{"formula": "Rh impurity at the bcc-Mo Σ13(431)[1̄11] STGB", "case": "one solute atom per 1.01 nm²", "xc": "PBEsol", "remark": "only its sign in r2SCAN was checked against measurements", "Rice-Wang embrittlement energy per solute atom, signed negative for embrittlers and positive for cohesion enhancers, solute at its lowest-energy site on either fracture surface [eV]": -0.25}
{"formula": "ruthenium at the coincidence-lattice interface of molybdenum (110) with the nitrogen-terminated (0001) face of WC-type TaN", "case": "one solute atom per 1.05 nm², matched at 15:14 surface cells, rotated by 0.4°, TaN strained by 1.4% and -0.7%", "xc": "r²SCAN", "remark": "this method missed its lab check; an idealized interface, with no sites tried inside the TaN; the fracture surfaces are metastable", "change in ideal work of separation per segregant atom, Rice-Wang thermodynamic model, segregant on the Mo fracture surface (negative if embrittling) [eV]": -0.37, "change in work of separation per unit area (solute on the Mo fracture surface) [J/m2]": -0.06}
{"formula": "substitutional Mn at the Al site of the Σ5 (210)[001] symmetric tilt grain boundary in CsCl-type RuAl", "case": "one solute atom per 1.19 nm²", "xc": "PBEsol", "remark": "not checked against measurements", "Rice-Wang embrittlement energy per solute atom, signed negative for embrittlers and positive for cohesion enhancers, solute at its lowest-energy site on either fracture surface [eV]": 0.34}
{"formula": "Si-site P substitution at the coincidence interface joining tetragonal WSi₂(110) to Si-terminated 3C-SiC(111)", "case": "one solute atom per 0.71 nm², matched at 4:9 surface cells, rotated by 0.2°, SiC strained by -1.7% and -2.5%", "xc": "r²SCAN", "remark": "this method missed its lab check; an idealized interface, with no sites tried inside the SiC; includes a transfer of charge that parted faces wouldn't have", "solute-induced change in the work of separation per solute atom in the Rice-Wang model, solute on the SiC side after fracture (negative = embrittling) [eV]": -0.33, "areal change in work of separation caused by the solute (negative if embrittling), solute on the SiC fracture surface [J/m2]": -0.07}
{"formula": "Pb at the coincidence interface of Mo(001) with TiN(001)", "case": "one solute atom per 0.79 nm², matched at 8:9 surface cells, rotated by 45°, TiN strained by -0.7% and -0.7%", "xc": "RPBE", "remark": "the same calculation in r2SCAN missed its lab check; an idealized interface, with no sites tried inside the TiN", "change in ideal work of separation per segregant atom, Rice-Wang thermodynamic model, segregant on the Mo fracture surface (negative if embrittling) [eV]": -2.39}
{"formula": "Mn replacing Si at the coincidence-lattice interface between Ru(0001) and Si-terminated CoSi₂(111)", "case": "one solute atom per 0.86 nm², matched at 7:13 surface cells, rotated by 5.2°, Ru strained by 2% and 2%", "xc": "PBEsol", "remark": "the same calculation in r2SCAN missed its lab check; an idealized interface, with no sites tried inside the Ru; the conductor would break within itself first", "solute-induced change in the work of separation per solute atom in the Rice-Wang model, solute on the CoSi₂ side after fracture (negative = embrittling) [eV]": -0.86}
{"formula": "Ru substituting for Si at the coincidence CoSi₂–bilayer graphene interface (Si-terminated CoSi₂(111))", "case": "one solute atom per 1.10 nm², matched at 3:7 surface cells, rotated by 10.9°, graphene strained by 0.1% and 0.1%", "xc": "r2SCAN+rVV10", "remark": "the same calculation in r2SCAN missed its lab check; an idealized interface, with no sites tried inside the graphene", "solute-induced change in the work of separation per solute atom in the Rice-Wang model, solute on the CoSi₂ side after fracture (negative = embrittling) [eV]": -0.03, "areal change in work of separation caused by the solute (negative if embrittling), solute on the CoSi₂ fracture surface [J/m2]": 0.00}
{"formula": "Ca at the Σ5 (310)[001] symmetric tilt grain boundary in fcc Cu", "case": "one solute atom per 0.81 nm²", "xc": "PBEsol", "remark": "only its sign in r2SCAN was checked against measurements", "Rice-Wang change in work of separation per solute atom, solute left in its as-cleaved position (negative if embrittling) [eV]": -0.64}
{"formula": "Sb substituting for Si at the coincidence interface of tetragonal MoSi2(110) with two sheets of graphene", "case": "one solute atom per 0.71 nm², matched at 4:13 surface cells, rotated by 13.9°, graphene strained by 2.1% and 1.8%", "xc": "RPBE+D4", "remark": "the same calculation in r2SCAN missed its lab check; an idealized interface, with no sites tried inside the graphene", "W_sep(with solute) − W_sep(clean) per solute atom (Rice-Wang, solute on the graphene fracture surface) [eV]": 3.79}
{"formula": "In segregant at the Ti-terminated Rh(111)/TiN(111) coincidence interface", "case": "one solute atom per 1.00 nm², matched at 16:13 surface cells, rotated by 13.9°, TiN strained by -0.4% and -0.4%", "xc": "r²SCAN", "remark": "this method missed its lab check; an idealized interface, with no sites tried inside the TiN; the conductor would break within itself first", "change in ideal work of separation per segregant atom, Rice-Wang thermodynamic model, segregant on the Rh fracture surface (negative if embrittling) [eV]": -1.18, "change in work of separation per unit area (solute on the Rh fracture surface) [J/m2]": -0.19}
{"formula": "Mn at the coherent interface of Ir(111) with Ru(0001)", "case": "one solute atom per 0.77 nm², matched at 1:1 surface cells, rotated by 0°, Ru strained by 0.5% and 0.5%", "xc": "r²SCAN", "remark": "this method missed its lab check; an idealized interface, with no sites tried inside the Ru; the conductor would break within itself first", "change in ideal work of separation per segregant atom, Rice-Wang thermodynamic model, segregant on the Ir fracture surface (negative if embrittling) [eV]": -0.34, "change in work of separation per unit area (solute on the Ir fracture surface) [J/m2]": -0.07}
{"formula": "Al-site Mn at the commensurate Al₃Sc(111)/TaN(0001) heterointerface, with TaN in the WC structure type and N-terminated", "case": "one solute atom per 0.87 nm², matched at 1:4 surface cells, rotated by 0°, TaN strained by -1.6% and -1.6%", "xc": "PBEsol", "remark": "the same calculation in r2SCAN missed its lab check; an idealized interface, with no sites tried inside the TaN; the conductor would break within itself first; the fracture surfaces are metastable", "solute-induced change in the work of separation per solute atom in the Rice-Wang model, solute on the Al₃Sc side after fracture (negative = embrittling) [eV]": 0.44}
{"formula": "interstitial C atom at the NiAl(110) / N-terminated wz-AlN(0001̄) coincidence heterointerface", "case": "one solute atom per 0.93 nm², matched at 8:11 surface cells, rotated by 12.4°, AlN strained by 3.7% and -2.7%", "xc": "r²SCAN", "remark": "this method missed its lab check; an idealized interface, with no sites tried inside the AlN; the conductor would break within itself first", "solute-induced change in the work of separation per solute atom in the Rice-Wang model, solute on the NiAl side after fracture (negative = embrittling) [eV]": 0.04, "areal change in work of separation caused by the solute (negative if embrittling), solute on the NiAl fracture surface [J/m2]": 0.01}
{"formula": "interstitial C at the coincidence interface of Al-terminated θ-CuAl2(001) with TiN(001)", "case": "one solute atom per 0.72 nm², matched at 1:4 surface cells, rotated by 0°, TiN strained by 0.3% and 0.3%", "xc": "PBEsol", "remark": "the same calculation in r2SCAN missed its lab check; an idealized interface, with no sites tried inside the TiN", "solute-induced change in the work of separation per solute atom in the Rice-Wang model, solute on the TiN side after fracture (negative = embrittling) [eV]": 1.02}
{"formula": "substitutional Mn on the Co site at the Σ3 (112)[11̄0] symmetric tilt grain boundary in CoSi₂ (fluorite structure)", "case": "one solute atom per 1.04 nm²", "xc": "r²SCAN", "remark": "not checked against measurements; the fracture surfaces are metastable; the host has moments that may be an artifact", "Rice-Wang change in work of separation per solute atom, solute left in its as-cleaved position (negative if embrittling) [eV]": -0.58, "change in work of separation per area, solute retained at the site exposed by cleavage [J/m2]": -0.09, "solute segregation energy to the free surface of CoSi₂, substitutional bulk reference, no migration to another surface site after cleavage (negative favours segregation) [eV]": -1.30}
{"formula": "S substituting for Mo at the coincidence interface of tetragonal MoSi2(110) with TiN(001)", "case": "one solute atom per 1.06 nm², matched at 6:12 surface cells, rotated by 1.7°, TiN strained by 2.7% and -3.8%", "xc": "r²SCAN", "remark": "this method missed its lab check; an idealized interface, with no sites tried inside the TiN", "solute-induced change in the work of separation per solute atom in the Rice-Wang model, solute on the MoSi₂ side after fracture (negative = embrittling) [eV]": -1.83, "areal change in work of separation caused by the solute (negative if embrittling), solute on the MoSi₂ fracture surface [J/m2]": -0.28}
{"formula": "Co substituting for Ni at the coincidence interface of NiAl(110) with Ta-terminated WC-type TaN(0001)", "case": "one solute atom per 1.51 nm², matched at 13:20 surface cells, rotated by 16.1°, TaN strained by 1.5% and -0.6%", "xc": "PBEsol", "remark": "the same calculation in r2SCAN missed its lab check; an idealized interface, with no sites tried inside the TaN; the conductor would break within itself first", "solute-induced change in the work of separation per solute atom in the Rice-Wang model, solute on the TaN side after fracture (negative = embrittling) [eV]": 1.12}
{"formula": "Pt at the Σ3 (112)[1-10] symmetric tilt grain boundary in fcc Rh", "case": "one solute atom per 0.71 nm²", "xc": "PBEsol", "remark": "only its sign in r2SCAN was checked against measurements", "Rice-Wang embrittlement energy per solute atom, signed negative for embrittlers and positive for cohesion enhancers, solute at its lowest-energy site on either fracture surface [eV]": -0.27}
{"formula": "Mo solute atom in the [001]-tilt Σ5 (310) symmetric grain boundary of bcc W", "case": "one solute atom per 0.79 nm²", "xc": "PBEsol", "remark": "only its sign in r2SCAN was checked against measurements", "Rice-Wang embrittlement energy per solute atom, signed negative for embrittlers and positive for cohesion enhancers, solute at its lowest-energy site on either fracture surface [eV]": -0.29}
{"formula": "H-segregated Cu(111)/wz-AlN(0001) coincidence interface, Al-terminated", "case": "one solute atom per 0.72 nm², matched at 13:9 surface cells, rotated by 13.9°, AlN strained by -2.2% and -2.2%", "xc": "r²SCAN", "remark": "this method missed its lab check; an idealized interface, with no sites tried inside the AlN; the conductor would break within itself first", "change in ideal work of separation per segregant atom, Rice-Wang thermodynamic model, segregant on the Cu fracture surface (negative if embrittling) [eV]": -0.38}
{"formula": "Mo on the Rh site at the coincidence interface between RhAl(110) and O-terminated α-quartz SiO₂(0001)", "case": "one solute atom per 1.25 nm², matched at 10:6 surface cells, rotated by 0°, SiO2 strained by 0.9% and -1.1%", "xc": "PBEsol", "remark": "the same calculation in r2SCAN missed its lab check; an idealized interface, with no sites tried inside the SiO2; the partner has distorted; the conductor would break within itself first; the fracture surfaces are metastable; the bare oxygen-rich face may have a lower form", "solute-induced change in the work of separation per solute atom in the Rice-Wang model, solute on the RhAl side after fracture (negative = embrittling) [eV]": 0.80}
{"formula": "C54 TiSi₂ with Sn substituted on Ti sites at the (131) twin boundary", "case": "one solute atom per 0.73 nm², with a the shortest axis and c the longest", "xc": "PBEsol", "remark": "not checked against measurements; may depend strongly on the coverage", "Rice-Wang embrittlement energy per solute atom, signed negative for embrittlers and positive for cohesion enhancers, solute at its lowest-energy site on either fracture surface [eV]": -2.97}
{"formula": "(1̄11) twin boundary in monoclinic HfO₂ with Zr substituted on a Hf site", "case": "charge 0, one solute atom per 1.32 nm²", "xc": "r²SCAN", "remark": "not checked against measurements", "Rice-Wang change in work of separation per solute atom, solute left in its as-cleaved position (negative if embrittling) [eV]": 0.05, "change in work of separation per area, solute retained at the site exposed by cleavage [J/m2]": 0.01, "solute segregation energy to the free surface of HfO₂, substitutional bulk reference, no migration to another surface site after cleavage (negative favours segregation) [eV]": -0.06}
{"formula": "Ni at the coincidence interface of Cu(111) with two sheets of graphene", "case": "one solute atom per 0.66 nm², matched at 12:13 surface cells, rotated by 16.1°, graphene strained by -1.5% and -1.5%", "xc": "r2SCAN+rVV10", "remark": "the same calculation in r2SCAN missed its lab check; an idealized interface, with no sites tried inside the graphene", "change in ideal work of separation per segregant atom, Rice-Wang thermodynamic model, segregant on the Cu fracture surface (negative if embrittling) [eV]": 0.01, "change in work of separation per unit area (solute on the Cu fracture surface) [J/m2]": 0.00}